| compound | symmetry | case | functional | ionisation energy [eV] |
|---|---|---|---|---|
| Ca3SrGe2 | #26 | (110) face, 12.8 Å thick | WC | 1.5 |
| SnPb4SSe4 | #12 | (100) face, 12.3 Å thick | HSE | 4.9 |